Computed values

Task: estimate the DD-PBE0 on HSE06 geometries result for a substitutional Mn impurity in cubic diamond (carbon) (charge 0, spin 1/2, about D2d symmetry, nucleus: C with 4 C at 1.51 to 1.55 Å, 2.56 Å from the atom with the most spin, mean of 8 alike).
Answer: A_iso(¹³C) 4.93 MHz, axial component b of the carbon-13 hyperfine tensor (A∥ = a + 2b) 1.40 MHz and Voronoi spin population of the atom 0.004 electrons

Q: What does DD-PBE0 on HSE06 geometries give for a Rh dopant on a Si site (Rh(Si)) in 4H-SiC (4H polytype, charge 0, spin 1/2, on the hexagonal site of Si, about Cs symmetry, nucleus: C with 4 Si at 1.88 to 1.89 Å, 4.76 Å from the atom with the most spin)?
A: The A_iso(¹³C) is 15.3 MHz, the axial component b of the carbon-13 hyperfine tensor (A∥ = a + 2b) is 1.94 MHz and the Voronoi spin population of the atom is 0.019 electrons.